Simulation summary

According to r2SCAN+rVV10, Ba2PdP3 in P21/c has a compression modulus of 59 GPa.